formula	space group	case	theory	result
HfAgGe2	P4/nmm	-	DFT-r2SCAN	volume 17.7 Å³ per atom
Sc4Nb6Ge5As	P1	middle pair	SG4	density of states within about 0.4 eV of the Fermi level 0.545 states/eV per atom